Task: estimate the r2SCAN result for ordered SnMo0.5W0.5O5 (#6) (remark: doubtful: the cell and its end members may not have kept one structure).
Answer: mixing energy relative to SnWO5 and SnMoO5 in the Pmc21 structure 0.613 meV per atom